Crystal & Symmetry & Theory & Result & expt. \\
\hline
B2 Be1 C4 N2 & No. 164 & r2SCAN+rVV10 & ρ 3.37 g/cc; signed distance to the hull of all other phases (positive above) 280 meV atom⁻¹; cohesive energy 6.72 eV/atom & - \\
ZrNiSn half-Heusler & - & r2SCAN meta-GGA & ρ 7.81 g/cc; signed distance to the hull of all other phases (positive above) -204 meV atom⁻¹; cohesive energy 5.29 eV/atom & density = 7.81 g/cm³ (MgAgAs type, X-ray density, X-ray powder diffraction) \\
Re1 S1 Se1 & No. 2 & vdW-DF-cx & ρ 8.45 g/cc; signed distance to the hull of all other phases (positive above) 24 meV atom⁻¹ & - \\
Au2 Si1 & No. 225 & DFT (PBEsol) & ρ 13.31 g/cc; signed distance to the hull of all other phases (positive above) 27 meV atom⁻¹; DOS at E$_F$ 0.37 per eV per atom & - \\
B2 Hf1 O6 Sr1 & No. 148 & r2SCAN meta-GGA & ρ 5.25 g/cc; signed distance to the hull of all other phases (positive above) -14 meV atom⁻¹; cohesive energy 6.96 eV/atom & - \\
Ba1 Mo4 O8 & No. 2 & r2SCAN meta-GGA & ρ 5.77 g/cc; signed distance to the hull of all other phases (positive above) 4 meV atom⁻¹; cohesive energy 5.89 eV/atom & - \\
Ca1 In2 Na10 O16 Pd1 Sc4 & No. 2 & r2SCAN+rVV10 & ρ 4.11 g/cc; signed distance to the hull of all other phases (positive above) 27 meV atom⁻¹; cohesive energy 4.94 eV/atom & - \\
B1 Cu2 Pm1 S4 & No. 152 & r2SCAN meta-GGA & ρ 4.93 g/cc; signed distance to the hull of all other phases (positive above) 5 meV atom⁻¹ & - \\
Cl4 Ga3 O1 & No. 2 & r2SCAN+rVV10 & ρ 3.23 g/cc; signed distance to the hull of all other phases (positive above) 62 meV atom⁻¹; cohesive energy 3.48 eV/atom & - \\
C6 Ca2 Na1 S2 & No. 160 & r2SCAN meta-GGA & ρ 2.35 g/cc; cohesive energy 6.03 eV/atom; DOS at E$_F$ 0.149 per eV per atom & - \\
(PH$_4$)Cl·3HF & No. 146 & r2SCAN+rVV10 & ρ 1.60 g/cc; signed distance to the hull of all other phases (positive above) 44 meV atom⁻¹; cohesive energy 2.94 eV/atom & - \\
Ca1 Pb2 & No. 164 & optB86b-vdW & ρ 7.94 g/cc; DOS at E$_F$ 0.147 per eV per atom & - \\
Hf1 N4 Sc3 & No. 65 & r2SCAN+rVV10 & ρ 6.77 g/cc; signed distance to the hull of all other phases (positive above) -3 meV atom⁻¹; cohesive energy 7.08 eV/atom; DOS at E$_F$ 0.14 per eV per atom & - \\
O4 V1 W1 & No. 14 & r2SCAN+U & ρ 7.56 g/cc; signed distance to the hull of all other phases (positive above) 26 meV atom⁻¹; DOS at E$_F$ 0.03 per eV per atom & - \\
ZrNbC2 & P4/mmm & r2SCAN meta-GGA & ρ 7.15 g/cc; signed distance to the hull of all other phases (positive above) 33 meV atom⁻¹; cohesive energy 7.65 eV/atom; DOS at E$_F$ 0.30 per eV per atom & - \\
C1 Ni1 W3 Zn2 & No. 227 & r2SCAN meta-GGA & ρ 14.26 g/cc; signed distance to the hull of all other phases (positive above) 137 meV atom⁻¹; cohesive energy 5.60 eV/atom; DOS at E$_F$ 0.64 per eV per atom & - \\